(NH4)2Nd2(CO3)(C2O4)3·2H2O [P-1]
functional: r²SCAN+rVV10
electrons per atom (filled shells, C 2p): 1.8
band centre from the valence band top (filled shells, C 2p): -6.34 eV
electrons per atom (filled shells, O 2p): 4.7
band centre from the valence band top (filled shells, O 2p): -3.33 eV

C10H8Cl2CuN2 [P-1]
functional: r²SCAN+rVV10
bulk over shear modulus: 2.51
longitudinal sound speed: 3.55 km/s
transverse sound speed: 1.81 km/s
mean sound speed: 2.03 km/s
Debye temperature: 275 K
minimum lattice thermal conductivity: 0.82 W/(m K)

CuAu6Zn8 [R-3]
functional: DFT (r2SCAN)
nearest neighbours (Au–Zn): 2.55 Å
nearest neighbours (Cu–Au): 2.63 Å

LaIn4SnS8 [R3m]
functional: r²SCAN+rVV10
width of hyperbolic range: 0.17 eV
mean interband ε2 from 800 to 2500 nm: 1.2